Simulation summary

[r2SCAN+rVV10] α-cristobalite SiO2(101) surface with 4.9 single silanol groups per nm², band of the Si-O stretch of OH bonded to Si (mixed with the bend of OH bonded to Si; motion of the slab's own bonds; the lower in wavenumber of 2 such; one mode per cell) at the reacting site after the step O-HfCl3* + H2O2 → O-HfCl2(OOH)* + HCl (earlier: HfCl4 binds at O-H and loses Cl as HCl), cell area 1.6 nm² (remark: not checked against measurements; the product may have lower forms): integrated IR absorption intensity per cell, polarised along the surface normal = 76 km/mol